Simulation summary

HSE12+SOC run on RbAuC2 (110) surface in No. 123, 6.3 Å thin film (remark: doubtful: it includes the strain energy of another functional's geometry) finished: surface energy per unit area = 0.1 J m-2
MS-B86bl run on ThRh2B2C (100) surface in No. 139, 5.8 Å thin film (remark: doubtful: it includes the strain energy of another functional's geometry) finished: surface energy per unit area = 2.3 J m-2
MS-PBEl run on AgSO4 (100) surface in No. 82, 5.9 Å thin film (remark: doubtful: it includes the strain energy of another functional's geometry) finished: surface energy per unit area = 0.1 J m-2
r2SCAN+rVV10 run on SrNiIn4 (110) surface in No. 63, 8.6 Å thin film finished: surface energy per unit area = 1.0 J m-2
r2SCAN+rVV10+SOC run on CaLa2Pd in Pnma, (110) surface, 9.0 Å film (remark: doubtful: it includes the strain energy of another functional's geometry) finished: surface energy per unit area = 1.1 J m-2
r²SCAN run on IrInO4 (001) surface in No. 14, 5.2 Å thin film finished: surface energy per unit area = 1.5 J m-2
r²SCAN run on Y3ZnGa2 (110) surface in No. 123, 5.0 Å thin film finished: surface energy per unit area = 1.1 J m-2
GGA-PBEsol run on ScFeSi (100) surface in No. 139, 7.7 Å thin film finished: surface energy per unit area = 2.3 J m-2
HSE run on ScAgCuIn in F-43m, (110) surface, 11.5 Å film (remark: doubtful: it includes the strain energy of another functional's geometry) finished: surface energy per unit area = 1.3 J m-2
PET-OMAD-S (machine-learned potential) run on Mg6Ga2N in Fm-3m, (111) surface, 19.8 Å film finished: surface energy per unit area = 0.7 J m-2
optB88-vdW run on LiCu2Si (110) surface in No. 225, 8.0 Å thin film (remark: doubtful: it includes the strain energy of another functional's geometry) finished: surface energy per unit area = 1.3 J m-2
LDA run on Ca2IrZn6 (10-10) surface in No. 164, 9.6 Å thin film (remark: doubtful: it includes the strain energy of another functional's geometry) finished: surface energy per unit area = 1.3 J m-2
LDA run on Y6CSe5 in C2/m, (010) surface, 17.8 Å film (remark: doubtful: it includes the strain energy of another functional's geometry) finished: surface energy per unit area = 1.0 J m-2
PET-OMat-S (machine-learned potential) run on CrAg8 (001) surface in No. 139, 6.1 Å thin film finished: surface energy per unit area = 0.9 J m-2
GGA-PBEsol run on CoAu3Al6 (11-20) surface in No. 156, 6.3 Å thin film finished: surface energy per unit area = 1.3 J m-2
GGA-PBEsol run on Y3CoAl3Sn2 in P-62m, (10-10) surface, 12.4 Å film finished: surface energy per unit area = 1.2 J m-2
GGA-PBEsol run on TiPtSi2 (010) surface in No. 31, 5.6 Å thin film finished: surface energy per unit area = 1.6 J m-2
PET-OMat-S (machine-learned potential) run on Ag7Al (100) surface in No. 139, 8.1 Å thin film finished: surface energy per unit area = 0.8 J m-2
rev-vdW-DF2 run on Pd4Ge (100) surface in No. 65, 8.0 Å thin film (remark: doubtful: it includes the strain energy of another functional's geometry) finished: surface energy per unit area = 1.5 J m-2
MACE-MPA-0 (machine-learned potential) run on Li2Cu2TiS4 (001) surface in No. 121, 16.8 Å thin film finished: surface energy per unit area = 0.4 J m-2
vdW-DF3-opt1 run on CdZn3Se2Te2 (11-20) surface in No. 160, 6.3 Å thin film (remark: doubtful: it includes the strain energy of another functional's geometry) finished: surface energy per unit area = 0.4 J m-2
GGA-PBEsol run on Ba2GaSnAs (100) surface in No. 11, 15.0 Å thin film finished: surface energy per unit area = 0.3 J m-2
GGA-PBEsol run on Ra2SrPtO6 (110) surface in No. 225, 6.1 Å thin film finished: surface energy per unit area = 0.9 J m-2
WC run on Ti2CuAl4 (11-20) surface in No. 160, 7.0 Å thin film (remark: doubtful: it includes the strain energy of another functional's geometry) finished: surface energy per unit area = 1.5 J m-2